First-principles data

* Ba3NbO6 (space group P1), start: r²SCAN: spin-polarised G₀W₀@r²SCAN (with r²SCAN+U's spin-orbit coupling added) r2SCAN+G0W0 band gap with SOC 2.57 eV, CBM exchange splitting Δex (G₀W₀/r²SCAN + SOC) 2.72 eV, energy of the lowest unoccupied d level above the conduction band minimum (G0W0 on r2SCAN, with SOC) 2.71 eV
* wolframite-type FeO4V (space group P2/c, No. 13), start: r²SCAN: spin-polarised G₀W₀@r²SCAN (with r²SCAN+U's spin-orbit coupling added) r2SCAN+G0W0 band gap with SOC 2.14 eV, CBM exchange splitting Δex (G₀W₀/r²SCAN + SOC) 0.00 eV, energy of the lowest unoccupied d level above the conduction band minimum (G0W0 on r2SCAN, with SOC) 0.00 eV
* lepidocrocite (FeHO2) (space group Cmc21, No. 36), start: r²SCAN: spin-polarised G₀W₀@r²SCAN (with PBEsol+U's spin-orbit coupling added) r2SCAN+G0W0 band gap with SOC 2.43 eV, CBM exchange splitting Δex (G₀W₀/r²SCAN + SOC) 0.00 eV, energy of the lowest unoccupied d level above the conduction band minimum (G0W0 on r2SCAN, with SOC) 0.00 eV
* La2TiVO6 (space group P21/c), start: r²SCAN: spin-polarised G₀W₀@r²SCAN (with r²SCAN+U's spin-orbit coupling added) r2SCAN+G0W0 band gap with SOC 1.17 eV, CBM exchange splitting Δex (G₀W₀/r²SCAN + SOC) 0.00 eV, energy of the lowest unoccupied d level above the conduction band minimum (G0W0 on r2SCAN, with SOC) 0.00 eV
* NiAs-type NiS, start: r²SCAN: spin-polarised G₀W₀@r²SCAN (with r²SCAN+U's spin-orbit coupling added) r2SCAN+G0W0 band gap with SOC 1.20 eV, CBM exchange splitting Δex (G₀W₀/r²SCAN + SOC) 0.00 eV, energy of the lowest unoccupied d level above the conduction band minimum (G0W0 on r2SCAN, with SOC) 0.00 eV